DFT results

Within r2SCAN+SOC, BaPt4Si4 in No. 87 (remark: doubtful: it includes the strain energy of another functional's geometry) is found to have an E_f of -0.85 eV/atom.
Within r2SCAN, TaNbWMo3 in No. 11 is found to have a DOS within ~0.4 eV of EF of 0.496 states/eV per atom.
A (100)-oriented surface of Y2Ag2Sn in No. 127 (film 11.4 angstroms in thickness) was studied in HSE06, where its calculated Eg equals 0.00 eV.
Within PBEsol, carbon incorporated on the oxygen sublattice (next to 3 Al) in calcium titanate-type magnesium aluminate (1/24 substitution) is found to have a total magnetic moment per cell of 2 μB and a maximum site-projected spin moment of 0.996 μB.
Mg3ScNi4 in No. 123 was studied in r2SCAN, where its mean atomic volume equals 14.2 A^3/atom.
The (11-20) surface of TbPtP in P-6m2 (4.1 Å film) was studied in LDA+U, where its calculated Eg equals 0.00 eV.
Barium incorporated on the potassium sublattice (6-fold site) in K4PtP2 in No. 166 (1/16 substitution) was studied in r2SCAN (remark: doubtful: a missing or small moment may come from starting with too little spin, or none), where its DOS within ~0.4 eV of EF equals 0.655 states/eV per atom.
FeCu2Pt2Pd4 in No. 44 was studied in r2SCAN, where its E_f equals -0.16 eV/atom.
Within HSE06+D3, a free-standing 2D crystal of ScBiSb2Se6 in No. 8 (layer number N = 1) is found to have a calculated smallest valence-to-conduction band gap at the same k-point of 1.909 eV and a hole effective mass mh* harmonically averaged over directions of 0.903 m_e.
D022 niobium trialuminide was studied in optB88-vdW, where its DOS within ~0.4 eV of EF equals 0.179 states/eV per atom.
Within HSE06, a neutral gallium vacancy (8-fold site) in Mg2Ga5 in No. 139 (Mg-rich case, periodic cell with 28 atoms) (remark: doubtful: it includes the strain energy of another functional's geometry) is found to have an energy of formation of 1.07 eV.
Within PBEsol, FeAg5PdCu2 in No. 42 is found to have a calculated density of 10.35 g/cm^3, a ⟨dNN⟩ of 2.632 angstrom, an a of 3.922 angstrom, a unit-cell edge length b of 11.92 angstrom, a c-axis lattice parameter of 11.37 angstrom and an average bond length from Pd to its 12 closest atoms of 2.766 angstrom.
Within r2SCAN+rVV10, Co substituting for Ga in hexagonal InGaO3 in P63/mmc (1 in 8) is found to have a calculated widest gap in the density of states around EF of 0.652 eV and a calculated E_gap (HOMO-LUMO) of 0.000 eV. When undoped InGaO3 (β-Ga2O3 type, C2/m) is measured, the band gap is 3.3 eV (approximate).
Within r2SCAN, VPd14Al in P4/mmm is found to have a DOS within ~0.4 eV of EF of 1.067 states/eV per atom.
Within HISS, a (11-20)-oriented surface of RbZnP in No. 194 (film 8.1 angstroms in thickness) is found to have a conduction band minimum below the vacuum level of 1.84 eV.
S substituting for O (site 3 of 3) in Ta3O7F in Cmmm (7.14% S) was studied in EV93, where its calculated widest gap in the density of states around EF equals 2.043 eV and its calculated E_gap (HOMO-LUMO) equals 2.043 eV.
Within r2SCAN, the (100) surface of tetragonal TlS in I4/mcm (3.8 Å film) is found to have a surface energy per unit area of 0.23 J m⁻².
Carbon incorporated on the arsenic sublattice in Al3BP3As in No. 25 (1/4 substitution) was studied in r2SCAN+D3(BJ), where its calculated widest gap in the density of states around EF equals 1.018 eV and its calculated E_gap (HOMO-LUMO) equals 0.000 eV.
Within WC, a (110)-oriented surface of Ni2AuCu in No. 99 (film 7.7 angstroms in thickness) is found to have a magnetization M of 0.28 μB per atom.
Within MACE-MPA-0 (machine-learned potential), Hf4TiC5 in I4/m is found to have a Hill shear modulus of 196.5 GPa, a VRH Young's modulus of 474.1 GPa, a C11 of 540.0 GPa, a C12 of 140.2 GPa, a C13 of 127.7 GPa and a C33 of 552.3 GPa.
Within HSE06, Sr3TaN3 in No. 63 is found to have a mean atomic volume of 20.1 A^3/atom.
Within PET-OMat-S (machine-learned potential), a (100)-oriented surface of Pd3In in No. 59 (film 4.6 angstroms in thickness) is found to have a surface energy per unit area of 1.10 J m⁻².
The (100) surface of NbNi2Si2 in I4/mmm (3.6 Å film) was studied in r2SCAN, where its electron work function equals 4.57 eV.
Within r2SCAN+SOC, vanadium incorporated on the titanium sublattice (site 3 of 3) in Ti3CrAl2C2 in No. 156 (1/12 substitution) (remark: doubtful: it includes the strain energy of another functional's geometry) is found to have a substitution energy E_sub of 0.41 eV.